Compound, Case, Method, Remark, Result
the reaction SiH2SiH2* → 2 SiH2* on Ni-terminated δ-Ni2Si(100) (axes b < a < c) precovered with 13.4 Si per nm², 1.05 nm² cell, harmonic transition-state theory on rev-vdW-DF2, "this method missed its lab check on clean surfaces' barriers; the surface itself rearranges; the barrier may be too high, as the path starts above the reactants' lowest state; the saddle has no imaginary mode on a rigid slab", lg(k_fwd/s⁻¹) at 200 °C 2.7; lg(k_fwd/s⁻¹) at 300 °C 4.4; lg(k_fwd/s⁻¹) at 400 °C 5.6
reaction Ir(MeCp)(chd)* → Ir(MeCp)* + chd* on Ir(211) precovered with 7.7 O per nm², "1.82 nm² cell, chd: 1,3-cyclohexadiene", harmonic transition-state theory on RPBE//rev-vdW-DF2, "an adsorbate's ring lies on the surface, and has nearly left its metal; an adsorbed state may be short-lived; the barrier may be far too high, as the path may not begin at the reactant's lowest pose; DFT didn't follow the whole path; may be too fast, as any rise to the separated fragments isn't counted; the reactant is unbound in this method, so this means little", lg(k_fwd/s⁻¹) at 200 °C 13.0; lg(k_fwd/s⁻¹) at 300 °C 13.1; lg(k_fwd/s⁻¹) at 400 °C 13.1
reaction Al(N(CH3)2)2(CH3)* → Al(N(CH3)2)(CH3)* + N(CH3)2* on Al-terminated Al3Ti(110) precovered with 8.6 C per nm², slab area 1.4 × 10⁻¹⁴ cm² per cell, harmonic transition-state theory on rev-vdW-DF2, this method missed its lab check on clean surfaces' barriers; the surface itself rearranges; the layer rearranges into a lower form than its reference; the layer has a lower arrangement that the search missed; counts from the reactant's rearranged layer; may include a further rebuilding of the surface, "lg(k_fwd/s⁻¹) at 200 °C 8.8; lg(k_fwd/s⁻¹) at 300 °C 9.7; lg(k_fwd/s⁻¹) at 400 °C 10.2; log10 of the reverse rate constant in s⁻¹ at 300 °C, per site at unit coverages 7.3"
the reaction MoHCp(CO)3* → MoCp(CO)3* + H* on Mo(110) precovered with 1.7 (Cp) per nm², 1.75 nm² cell, harmonic transition-state theory on r2SCAN+rVV10//rev-vdW-DF2, "the same calculation in rev-vdW-DF2 missed its lab check on clean surfaces' barriers; an adsorbed state may be short-lived; it may split as it lands; may be too fast, as any rise to the separated fragments isn't counted", lg(k_fwd/s⁻¹) at 200 °C 13.0; lg(k_fwd/s⁻¹) at 300 °C 13.1; lg(k_fwd/s⁻¹) at 400 °C 13.0